Calculations on the C54-TiSi2(111) slab with one Sn atom substituted at the Ti site 4.7 Å below its Si-terminated surface (axes a < b < c) with rev-vdW-DF2 (remark: this method missed its lab check on pure metals; the clean surface is partly reconstructed) yield an E_sub (Sn replacing Ti, solid α-Sn and solid Ti references) of 4.57 eV.

With r2SCAN+rVV10 on rescaled rev-vdW-DF2 geometries, we obtain for the W_Pt defect 4.6 Å below the Pt(111) surface (remark: the same calculation in rev-vdW-DF2 missed its lab check on pure metals; run without spin, though it may be magnetic) a substitution energy of W for Pt relative to bulk W and bulk Pt of -1.95 eV.

Calculations on Si-terminated IrSi(011) with one Ir atom 3.5 Å below the surface replaced by O (axes b < a < c, O relaxes off the site) with RPBE on rescaled rev-vdW-DF2 geometries (remark: the same calculation in rev-vdW-DF2 missed its lab check on pure metals) yield an O_Ir defect formation energy with chemical potentials from gas-phase H2O minus H2 for O and the elemental solid for Ir of 2.30 eV.

With rev-vdW-DF2, we obtain for Ni in place of one Si atom 3.2 Å below the Si-terminated Mo3Si(110) surface (remark: this method missed its lab check on pure metals) an E_f(Ni_Si) referenced to solid Si and FM bulk Ni of 1.02 eV.

Calculations on O-substituted IrAl(110) (one Al replaced in the terminating Al/Ir plane) (O relaxes off the site) with rev-vdW-DF2 (remark: this method missed its lab check on pure metals) yield an O_Al defect formation energy with chemical potentials from gas-phase H2O minus H2 for O and the elemental solid for Al of 3.40 eV.

With r2SCAN+rVV10 on rescaled rev-vdW-DF2 geometries, we obtain for a substitutional Al atom in the topmost atomic layer of the stepped Rh(211) surface (remark: the same calculation in rev-vdW-DF2 missed its lab check on pure metals; the slab may have a lower magnetic state) a substitution energy of Al for Rh relative to bulk Al and bulk Rh of -2.38 eV and a segregation energy E_seg with respect to the same type of site at a depth of 4.5 Å (negative if this site is favoured) of -0.63 eV.

Calculations on nitrogen substituted for one aluminum atom 5.5 Å beneath the aluminum-terminated (110) surface of gamma TiAl (indices of the four-atom cell, N relaxes off the site) with BEEF-vdW on rescaled rev-vdW-DF2 geometries (remark: the same calculation in rev-vdW-DF2 missed its lab check on pure metals) yield a formation energy of substitutional N at the Al site relative to NH3(g) − 3/2 H2(g) and Al(s) of 1.09 eV.

Calculations on Pt in place of one Ir atom in the top plane of the stepped Ir(211) surface with r2SCAN+rVV10 on rescaled rev-vdW-DF2 geometries (remark: the same calculation in rev-vdW-DF2 missed its lab check on pure metals) yield a substitution energy of Pt for Ir relative to bulk Pt and bulk Ir of -0.62 eV and a segregation energy E_seg with respect to the same type of site at a depth of 4.6 Å (negative if this site is favoured) of -0.88 eV.

Calculations on In in place of one Ru atom in the top plane of the Ru(0001) surface with rev-vdW-DF2 (remark: this method missed its lab check on pure metals) yield a formation energy of substitutional In at the Ru site relative to InH3(g) − 3/2 H2(g) and Ru(s) of -3.51 eV and a segregation energy E_seg with respect to the same type of site at a depth of 4.2 Å (negative if this site is favoured) of -2.50 eV.

With rev-vdW-DF2, we obtain for Mg in place of one Co atom 0.7 Å below the Si-terminated CoSi2(111) surface (Mg relaxes off the site) (remark: this method missed its lab check on pure metals; the thin clean slab is slightly more stable with its upper planes slid) a Mg_Co defect formation energy (μ_Mg from solid Mg, μ_Co from ferromagnetic bulk Co) of 1.11 eV.

Calculations on B-substituted ZrSi2(021) (Si-terminated, one Si → B, site depth 5.3 Å) (axes c < a < b) with BEEF-vdW on rescaled rev-vdW-DF2 geometries (remark: the same calculation in rev-vdW-DF2 missed its lab check on pure metals) yield a formation energy of substitutional B at the Si site relative to BH3(g) − 3/2 H2(g) and Si(s) of 0.96 eV.

Calculations on Al substituting for one Ni atom at a depth of 0.5 Å in Ni/Si-terminated NiSi(111) (axes b < a < c) with BEEF-vdW on rescaled rev-vdW-DF2 geometries (remark: the same calculation in rev-vdW-DF2 missed its lab check on pure metals) yield an Al_Ni defect formation energy (μ_Al from solid Al, μ_Ni from ferromagnetic bulk Ni) of 0.37 eV and a segregation energy E_seg with respect to the same type of site at a depth of 4.0 Å (negative if this site is favoured) of -1.41 eV.

Calculations on Ge in place of one Mo atom 4.4 Å below the Mo(110) surface with BEEF-vdW on rescaled rev-vdW-DF2 geometries (remark: the same calculation in rev-vdW-DF2 missed its lab check on pure metals) yield a substitution energy of Ge for Mo relative to bulk Ge and bulk Mo of 0.09 eV.

Calculations on the Sn_Pd defect 4.5 Å below the Pd(111) surface with BEEF-vdW on rescaled rev-vdW-DF2 geometries (remark: the same calculation in rev-vdW-DF2 missed its lab check on pure metals) yield an E_sub (Sn replacing Pd, solid α-Sn and solid Pd references) of -2.26 eV.

Calculations on Al-terminated Al3Ta(110) with one Ta atom 1.3 Å below the surface replaced by In (In relaxes off the site) with RPBE on rescaled rev-vdW-DF2 geometries (remark: the same calculation in rev-vdW-DF2 missed its lab check on pure metals) yield a formation energy of substitutional In at the Ta site relative to InH3(g) − 3/2 H2(g) and Ta(s) of -0.24 eV and a segregation energy E_seg with respect to the same type of site at a depth of 4.0 Å (negative if this site is favoured) of -1.08 eV.

Calculations on As substituting for one Al atom at a depth of 2.2 Å in Al/Rh-terminated RhAl(110) with r2SCAN+rVV10 on rescaled rev-vdW-DF2 geometries (remark: the same calculation in rev-vdW-DF2 missed its lab check on pure metals) yield a formation energy of substitutional As at the Al site relative to AsH3(g) − 3/2 H2(g) and Al(s) of 1.56 eV and a segregation energy E_seg with respect to the same type of site at a depth of 4.3 Å (negative if this site is favoured) of -0.61 eV.

With RPBE on rescaled rev-vdW-DF2 geometries, we obtain for Si-terminated MnP-type RhSi(011) with In substituted for one Rh atom 0.5 Å below the surface (axes b < a < c, In relaxes off the site) (remark: the same calculation in rev-vdW-DF2 missed its lab check on pure metals) a formation energy of substitutional In at the Rh site relative to InH3(g) − 3/2 H2(g) and Rh(s) of -0.28 eV.

With RPBE on rescaled rev-vdW-DF2 geometries, we obtain for Si-terminated NbSi2(10-12) with one Nb atom 1.2 Å below the surface replaced by Zn (remark: the same calculation in rev-vdW-DF2 missed its lab check on pure metals) a substitution energy of Zn for Nb relative to bulk Zn and bulk Nb of 1.80 eV and a segregation energy E_seg with respect to the same type of site at a depth of 4.1 Å (negative if this site is favoured) of -1.77 eV.

With RPBE on r2SCAN geometries, we obtain for Na on Ta's site in amorphous Ta36Si14N50 (mean over sites) (remark: not checked against measurements; a learned potential made the glass; only 1 site gave a value) a formation energy of the substitutional atom, bulk Na and Ta references of 1.02 eV.

Calculations on Cl-substituted PtSi(011) (Si-terminated, one Si → Cl, site depth 5.1 Å) (axes b < a < c) with r2SCAN+rVV10 on rescaled rev-vdW-DF2 geometries (remark: the same calculation in rev-vdW-DF2 missed its lab check on pure metals) yield a substitution energy ΔE_sub (Cl source: HCl gas minus 0.5 H2, Si sink: solid Si) of 3.20 eV.

Calculations on the Ru_Cu defect 5.4 Å below the Cu(100) surface with rev-vdW-DF2 (remark: this method missed its lab check on pure metals) yield a substitution energy of Ru for Cu relative to bulk Ru and bulk Cu of 0.97 eV.

Calculations on O in place of one Al atom in the top plane of the Al(111) surface (O relaxes off the site) with RPBE on rescaled rev-vdW-DF2 geometries (remark: the same calculation in rev-vdW-DF2 missed its lab check on pure metals; metastable, as the impurity lies lower away from the site) yield an O_Al defect formation energy with chemical potentials from gas-phase H2O minus H2 for O and the elemental solid for Al of -0.52 eV and a segregation energy E_seg with respect to the same type of site at a depth of 4.7 Å (negative if this site is favoured) of -0.38 eV.

Calculations on Ga in place of one W atom 5.1 Å below the Si-terminated tetragonal WSi2(112) surface with r2SCAN+rVV10 on rescaled rev-vdW-DF2 geometries (remark: the same calculation in rev-vdW-DF2 missed its lab check on pure metals) yield a formation energy of substitutional Ga at the W site relative to GaH3(g) − 3/2 H2(g) and W(s) of 1.96 eV.

With BEEF-vdW on rescaled rev-vdW-DF2 geometries, we obtain for Cu_Sc in Al3Sc(111) (Al/Sc-terminated, site depth 0.2 Å) (remark: the same calculation in rev-vdW-DF2 missed its lab check on pure metals) a substitution energy of Cu for Sc relative to bulk Cu and bulk Sc of 1.94 eV and a segregation energy E_seg with respect to the same type of site at a depth of 4.9 Å (negative if this site is favoured) of -0.55 eV.

Calculations on Sc-terminated ScSi(010) with one Si atom 5.4 Å below the surface replaced by C (axes c < a < b) with r2SCAN+rVV10 on rescaled rev-vdW-DF2 geometries (remark: the same calculation in rev-vdW-DF2 missed its lab check on pure metals; run without spin, though it may be magnetic) yield a substitution energy E_subst with CH4 gas minus 2 H2 as the C source and solid Si as the Si sink of 3.49 eV.

With BEEF-vdW on rescaled rev-vdW-DF2 geometries, we obtain for Al-terminated Al3Ti(110) with one Ti atom 4.0 Å below the surface replaced by W (remark: the same calculation in rev-vdW-DF2 missed its lab check on pure metals) a substitution energy of W for Ti relative to bulk W and bulk Ti of 0.64 eV.

With RPBE on rescaled rev-vdW-DF2 geometries, we obtain for Ru_Co in CoAl(110) (Al/Co-terminated, site depth 0.2 Å) (remark: the same calculation in rev-vdW-DF2 missed its lab check on pure metals; run without spin, though it may be magnetic) a Ru_Co defect formation energy (μ_Ru from solid Ru, μ_Co from ferromagnetic bulk Co) of -0.17 eV and a segregation energy E_seg with respect to the same type of site at a depth of 4.1 Å (negative if this site is favoured) of 0.00 eV.

With PBEsol on r2SCAN geometries, we obtain for Ti-site P in amorphous TiN (mean over sites) (remark: not checked against measurements; a learned potential made the glass) a formation energy of the substitutional atom, bulk P and Ti references of 3.75 eV.

With r2SCAN+rVV10 on rescaled rev-vdW-DF2 geometries, we obtain for one Ga atom in W(100) (substitutional site, top surface layer) (remark: the same calculation in rev-vdW-DF2 missed its lab check on pure metals) a formation energy of substitutional Ga at the W site relative to GaH3(g) − 3/2 H2(g) and W(s) of -2.92 eV and a segregation energy E_seg with respect to the same type of site at a depth of 4.6 Å (negative if this site is favoured) of -2.43 eV.

With rev-vdW-DF2, we obtain for Al-terminated RuAl(100) with one Ru atom 4.3 Å below the surface replaced by Cu (remark: this method missed its lab check on pure metals) a substitution energy of Cu for Ru relative to bulk Cu and bulk Ru of 0.18 eV.

With rev-vdW-DF2, we obtain for C in place of one Ta atom 0.9 Å below the N-terminated ε-TaN(10-11) surface (C relaxes off the site) (remark: this method missed its lab check on pure metals; a host atom moved far off its site) a substitution energy E_subst with CH4 gas minus 2 H2 as the C source and solid Ta as the Ta sink of 4.25 eV and a segregation energy E_seg with respect to the same type of site at a depth of 3.3 Å (negative if this site is favoured) of -2.35 eV.

Calculations on one Br atom in Ti(0001) (substitutional site, top surface layer) (Br relaxes off the site) with rev-vdW-DF2 (remark: this method missed its lab check on pure metals; magnetic, but relaxed without spin; metastable, as the impurity lies lower away from the site) yield a substitution energy ΔE_sub (Br source: HBr gas minus 0.5 H2, Ti sink: solid Ti) of -2.07 eV and a segregation energy E_seg with respect to the same type of site at a depth of 4.5 Å (negative if this site is favoured) of -2.71 eV.